Simulation summary

CsCl-type CsI / r²SCAN+rVV10 / net spin moment 0.00 Bohr magnetons per atom